Simulation summary

Calculations on Cu₂BiGaO₄ (P-3m1, trigonal) with MACE-MPA-0 (machine-learned potential) yield a cell volume per atom of 14.2 Å³ per atom.